rVV10 run on Sb4Se4BrCl3 in P3m1, No. 156, ε_[1-100] = -3.6%, uniaxial finished: atomic volume = 28.8 Å³ per atom
MS0 run on Pb2CdSn3Te6 in C2/m finished: atomic volume = 31.6 Å³ per atom
PET-OMat-S (machine-learned potential) run on Ti5VNiPd in Pmm2, +1.5% biaxial strain in the (100) plane (remark: without LO-TO splitting) finished: highest Γ-point phonon frequency = 305 cm⁻¹
optB88-vdW run on LuScAu2O6 in P2/m, No. 10, under biaxial strain of +4.5% in the (100) plane finished: strain-induced change in total energy = 49.93 meV atom⁻¹, mean biaxial stress (tension positive) = 12.23 GPa
MN12-SX run on MgHgSiGeAs4 in I-4, No. 82 finished: theoretical band gap = 0.99 eV
r2SCAN+SOC run on Au2Cu2SnSb in I4mm, No. 107, under biaxial strain of -1% in the (001) plane finished: density of electronic states g(E) within roughly 0.2 eV on either side of the Fermi level = 0.303 states/eV per atom
SCAN run on MgIrPtZn in F-43m finished: formation energy = -0.54 eV/atom
DFT-PBEsol run on HfNb3V2N6 in P3m1, No. 156 finished: density of electronic states g(E) within roughly 0.4 eV on either side of the Fermi level = 0.337 states/eV per atom, Hill-averaged shear modulus G_H = 188.9 GPa, isotropic Young's modulus in the Voigt–Reuss–Hill (VRH) scheme = 474.4 GPa, elastic constant C11 = 584.0 GPa, elastic constant C12 = 193.5 GPa, elastic constant C13 = 176.9 GPa
PBE0 run on tetragonal BaPbO3 in I4/mcm, -1% biaxial strain in the (100) plane finished: theoretical band gap = 1.06 eV
DFT-PBEsol run on Ti4Bi2SbAs5 in Pm, No. 6 finished: formation energy = -0.46 eV/atom
hybrid DFT (HSE06) run on Au2Al in C2/m, No. 12 finished: atomic volume = 16.9 Å³ per atom
DFT (r2SCAN) run on SnGe2S6 in C2/c, on the lattice of SnGe2Se6 finished: mean nearest-neighbour distance = 2.262 Å, mean S-site bond distance (CN = 2) = 2.313 Å
PBE0 run on HfSnS2Se2 in P-3m1, No. 164, under biaxial strain of -1% in the (0001) plane finished: theoretical E_g (direct) = 2.329 eV
DFT-PBEsol run on InAl3N2As2 in P3m1, No. 156, at 10 GPa finished: atomic volume = 16.0 Å³ per atom
PET-OMAD-S (machine-learned potential) run on W2Ru3Cu3 in Amm2 finished: formation energy = 0.12 eV/atom
optB88-vdW run on MnCo5 in P-62m, No. 189 (remark: doubtful: it includes the strain energy of another functional's geometry) finished: formation energy = 0.04 eV/atom
DFT (r2SCAN) run on Ga5P4As in R3m, No. 160 finished: conduction-band effective mass = 0.31 m0
r2SCAN+D3(BJ) run on Ba2PbS3 in P-3m1, No. 164 finished: formation energy = -1.90 eV/atom
WC run on Au2CdSnS3Te in Cm, No. 8 finished: density of electronic states g(E) within roughly 0.2 eV on either side of the Fermi level = 0.094 states/eV per atom
HISS run on Nb2CoSi2 in Immm finished: atomic volume = 13.7 Å³ per atom
r2SCAN+rVV10 run on HfZrSnTe6 in P3m1, No. 156 finished: frequency of the lowest Γ-point optical mode (negative values denote imaginary frequencies) = 15.93 cm⁻¹
PBEsol+DMFT run on Sr2NiAl2Ga in P-6m2, No. 187, using the Sr2PdAl2Ga cell parameters finished: largest persistent d-electron local moment in the paramagnet = 0.066 μ_B, max. d-shell μ_inst = 0.957 μ_B, quasiparticle mass enhancement 1/Z = 1.103
DFT (r2SCAN) run on AuAgIn2 in Pm finished: unit-cell parameter a = 3.589 Å, b-axis lattice constant = 4.389 Å, c = 5.633 Å, density = 10.55 g/cm³, mean nearest-neighbour distance = 2.829 Å, lattice parameter β (conventional cell) = 108.5 degrees
DFT-PBEsol run on BiSbGeO5 in Cm, No. 8, ε_[001] = +2.4%, uniaxial finished: ε(0) = 37.9